compound & space group & case & method & remark & result \\
\hline
Sr2PdPtGe6 & Amm2 & - & optB86b-vdW+U+SOC & - & D(E) averaged from about 0.2 eV below to about 0.2 eV above E$_{F}$ 0.329 states/eV per atom \\
ZrPdGe & P6$_{3}$mc, hexagonal & - & DFT-r2SCAN & doubtful & phonon-limited basal-plane resistivity at 300 K 51.04 μΩ cm; phonon contribution to the c-axis resistivity at 300 K 126.8 μΩ cm; dimensionless electron–phonon coupling λ$_{el}$-ph 0.368; electron mean free path at 300 K 19.14 nm \\
Mg$_{2}$In$_{2}$S$_{3}$Te$_{2}$ & P-3m1, trigonal & - & HSE06+D3 & - & computed E$_{g}$ (direct) 2.374 eV \\
Sr$_{3}$CaSO$_{3}$ & Amm2, orthorhombic & - & MS-PBEl & - & hole effective mass (harmonic mean over directions) 1.003 m0 \\
wurtzite AlP & P63mc & +0.8% biaxial strain in the (0001) plane & PET-OMat-S (machine-learned potential) & - & volume 21 Å3/atom \\
InAl$_{3}$AsBi$_{3}$ & Amm2, orthorhombic & - & PET-OMat-S (machine-learned potential) & - & volume 32 Å3/atom \\
BeHg$_{6}$Se$_{5}$Te$_{2}$ & R3m, rhombohedral & - & DFT-HSE06 & - & formation energy -0.3 eV atom⁻¹ \\
wurtzite Si$_{0.5}$Ge$_{0.5}$ & P6$_{3}$mc, hexagonal & - & DFT-r2SCAN & - & frequency of the lowest Γ-point optical mode (negative values denote imaginary frequencies) 77.42 cm-1 \\
CdHgZn$_{2}$S$_{4}$ & Amm2, orthorhombic & - & DFT-PBEsol & - & volume 22 Å3/atom \\
TiNb$_{2}$Sb & Ama2, orthorhombic & - & DFT-PBEsol & - & K$_{0}$ 167 GPa \\
BaGa$_{3}$Al$_{4}$ & P4/mmm, tetragonal & - & vdW-DF-cx & - & volume 21 Å3/atom \\
Zr$_{2}$Zn$_{3}$In & Pmm2, orthorhombic & - & r²SCAN+SOC & - & formation energy -0.4 eV atom⁻¹ \\
VB$_{3}$ & R-3m, rhombohedral & - & DFT-PBEsol & - & D(E) averaged from about 0.2 eV below to about 0.2 eV above E$_{F}$ 0.246 states/eV per atom; Hill shear modulus 180.8 GPa; E$_{VRH}$ 436.3 GPa; elastic stiffness coefficient c$_{11}$ 584.6 GPa; elastic stiffness coefficient c$_{12}$ 123.7 GPa; elastic stiffness coefficient c$_{13}$ 172.4 GPa \\
GaAl$_{5}$Sb$_{5}$As & Cm, monoclinic & - & PET-OMAD-S (machine-learned potential) & - & K$_{0}$ 53 GPa \\
L12 Ni$_{3}$Co & - & - & DFT-r2SCAN & - & frequency of the lowest Γ-point optical mode (negative values denote imaginary frequencies) 215.0 cm-1 \\
Sr$_{2}$AlO$_{4}$ & I4/mmm, tetragonal & - & DFT-HSE06 & - & computed band-gap energy 0.0 eV \\
BaMgOPo & P63mc & +3% biaxial strain in the (0001) plane & DFT-HSE06 & - & a 4.582 Å; c lattice constant 13.03 Å; density ρ 5.422 g cm⁻³; mean nearest-neighbour distance 2.353 Å; distance from oxygen to the closest atom in its first coordination shell 1.887 Å; maximum first-shell O–neighbour separation r$_{max}$ 1.887 Å \\
InCdGaF6 & P312 & - & DFT-r2SCAN & - & static relative permittivity 12 \\
HfMoP & P-62m, hexagonal & - & DFT-HSE06 & - & formation energy -1.1 eV atom⁻¹ \\
Cu$_{4}$SnP$_{10}$ & R3m, rhombohedral & - & HSE12s+SOC & - & computed E$_{g}$ (direct) 1.502 eV \\
ZnGa2SiAs4 & I-42m & +1% biaxial strain in the (100) plane & OFR2 & - & energy difference ΔE with respect to the unstrained lattice 1.477 meV atom⁻¹; mean in-plane stress σ$_{∥}$ (positive = tensile) 1.220 GPa \\
W2Al & I4/mcm & - & HSE12s & - & D(E) averaged from about 0.2 eV below to about 0.2 eV above E$_{F}$ 0.364 states/eV per atom; Hill shear modulus 128.6 GPa; E$_{VRH}$ 331.9 GPa; elastic stiffness coefficient c$_{11}$ 406.0 GPa; elastic stiffness coefficient c$_{12}$ 231.0 GPa; elastic stiffness coefficient c$_{13}$ 164.6 GPa \\
ordered Mg$_{0.5}$Zn$_{0.5}$O & R3m, rhombohedral & +1% (0001) biaxial strain & DFT-PBEsol & - & effective mass of electrons 0.23 m0 \\
ilmenite-type zinc metagermanate & R-3, rhombohedral & - & BLYP & - & computed E$_{g}$ (direct) 2.798 eV \\